DFT results

Neutral Vac$_{\mathrm{Sc}}$ (site 5 of 6) in scandium indium aluminum nitride (Sc$_6$InAlN$_8$) (#8) (32 atoms per supercell, pure elements as reference) was studied in r²SCAN, where its ΔE$_f$ equals 10.1 eV.
Within MACE-MPA-0 (machine-learned potential), a (11$\bar{2}$0) slab of silver nickel sulfide (AgNiS$_2$) (#194) (slab thickness = 6.6 Å) is found to have a specific surface energy of 0.4 J/m2.
Within r²SCAN, CaAuBi$_2$ intermetallic (#129) is found to have a formation energy from the elements of -0.5 eV/atom.
the hexagonal K$_3$Bi(0001) surface (#194) (slab thickness = 5.4 Å) was studied in HISS+SOC, where its calculated bandgap energy equals 0.3 eV.